Computed values

formula  space group  case  functional  remark  result
NiSi2  Fm-3m  at 12 GPa  PET-MAD-S 1.6 (machine-learned potential)  -  lowest ω<sub>opt</sub>(Γ) (< 0 if imaginary) 365.1 cm^-1
rhombohedral Cr<sub>3</sub>GeN  R-3m, rhombohedral  same cell size and shape as Cr<sub>3</sub>SnN  DFT (PBE)  -  nearest-neighbor distance averaged over all atoms 2.142 Å; mean distance d<sub>avg</sub> of the 12 nearest atoms from the Ge site 2.798 Å
trigonal InAlNSb  P3m1, trigonal  -  DFT (r2SCAN)  doubtful  Fermi velocity averaged over the Fermi surface 4.313 10⁵ m/s
orthorhombic MnHfO<sub>2</sub>Br<sub>2</sub>  Pmm2, orthorhombic  +3.6% [010] uniaxial strain  vdW-DF-C09  -  magnetic moment per atom 0.00 μB per atom
orthorhombic NbTiV<sub>2</sub>O<sub>8</sub>  Imm2, orthorhombic  -  MACE-MPA-0 (machine-learned potential)  -  lowest ω<sub>opt</sub>(Γ) (< 0 if imaginary) -62.55 cm^-1
NaZnAs  P4/nmm  +1.5% biaxial strain in the (001) plane  DFT (PBEsol)  -  ΔE vs. the undeformed cell 2.325 meV per atom; direction-averaged in-plane stress σ<sub>ip</sub> (positive for tension) 1.402 GPa
monoclinic KH<sub>2</sub>PO<sub>3</sub>S  Cm, monoclinic  +0.5% biaxial strain parallel to (010)  DFT (PBEsol)  doubtful  direction-averaged hole mass m<sub>h</sub> (harmonic mean) 7.739 m₀
rhombohedral ordered Sn<sub>0.25</sub>Si<sub>0.25</sub>Ge<sub>0.5</sub>  R3m, rhombohedral  -  LDA+SOC  -  computed E<sub>g</sub> 0.00 eV
cubic ordered Hf<sub>0.75</sub>Ti<sub>0.25</sub>N  Pm-3m, cubic  -1.5% biaxial strain parallel to (001)  DFT (PBE)  -  mean atomic volume 11.1 Å³/atom
trigonal CrTiNbN<sub>3</sub>  P3m1, trigonal  -  rSCAN  -  DOS within ~0.2 eV of E<sub>F</sub> 0.342 states/eV per atom; degree of spin polarisation around E<sub>F</sub> -13.43 %; highest spin magnetic moment among all atomic sites 2.571 Bohr magnetons
tetragonal Ga<sub>3</sub>PAs<sub>2</sub>  I-4m2, tetragonal  -  GW (G0W0@PBE)  -  computed direct band gap 1.373 eV
orthorhombic Zr<sub>2</sub>TiNbN<sub>4</sub>  Pmmm, orthorhombic  -  MACE-MPA-0 (machine-learned potential)  without LO-TO splitting  highest-frequency Γ mode without LO–TO splitting 533 cm^-1
tetragonal MgAlCH  P4/mmm, tetragonal  -  DFT (PBEsol)  -  DOS within ~0.2 eV of E<sub>F</sub> 0.112 states/eV per atom
orthorhombic KY<sub>2</sub>CuS<sub>4</sub>  Cmcm, orthorhombic  -  DFT (PBEsol)  -  computed direct band gap 1.006 eV
niobium disulfide  -  ultrathin sheet, uniaxial strain of +1.5% in the sheet plane, transverse to the shortest primitive vector  DFT (PBE)  -  nearest-neighbor distance averaged over all atoms 2.483 Å; separation of the outermost nuclei along the surface normal 3.112 Å; distance from sulfur to the closest atom in its first coordination shell 2.483 Å; longest S–X distance (X = first-shell neighbor) 2.494 Å; in-plane strain perpendicular to the loading direction -0.561 %
rhombohedral ScGaO<sub>3</sub>  R-3, rhombohedral  -  DFT (PBE)  -  direction-averaged hole mass m<sub>h</sub> (harmonic mean) 1.562 m₀